{"compound": "AuTh2N2 (gold thorium nitride)", "space_group": "I4/mmm, tetragonal", "method": "PBEsol", "D_calc [g/cm^3]": 11.42, "N(E_F) [per eV per atom]": 0.36}
{"compound": "Sr-Pd-Ga compound SrPd2Ga", "space_group": "R-3m, rhombohedral", "method": "r2SCAN", "D_calc [g/cm^3]": 6.99, "E_coh [eV per atom]": 3.94, "N(E_F) [per eV per atom]": 0.441}
{"compound": "TlScTe2 (thallium scandium telluride)", "space_group": "I4/mcm, tetragonal", "method": "r2SCAN+rVV10", "static dielectric constant ε_0": 27.1}
{"compound": "KHg2-type SrAl2", "method": "r2SCAN", "electron-phonon resistivity at 300 K [μΩ cm]": 27.6}
{"compound": "CrTiO5 (chromium titanium oxide)", "space_group": "P4/n, tetragonal", "system": "temperature: 300", "method": "Boltzmann equation in PET-MAD, on a structure that the potential relaxed and DFT didn't", "relative weight of the Wigner coherence term in κ_lat at 300 K (BTE with an ML interatomic potential) [%]": 8, "proportion of heat-carrying phonon scattering due to 4-phonon interactions at 300 K (Peierls-Boltzmann equation, machine-learning force field) [%]": 14, "phonon mean free path at 50% cumulative lattice thermal conductivity at 300 K (BTE, machine-learning potential) [nm]": 10.5}
{"compound": "Hg2Sb4O5Br4", "space_group": "P21/c, monoclinic", "method": "r2SCAN", "D_calc [g/cm^3]": 5.49, "energy relative to the most stable decomposition products [meV per atom]": 16, "E_coh [eV per atom]": 3.10}
{"compound": "Ba2(BH4)As", "space_group": "R3m", "method": "r2SCAN+D3", "formation energy from the elements [eV per atom]": -0.80}
{"compound": "KAs4O6Cl", "space_group": "P6/mmm", "method": "r2SCAN, of the electrons alone, at long wavelengths", "optical anisotropy Δn": 0.297, "n": 1.879}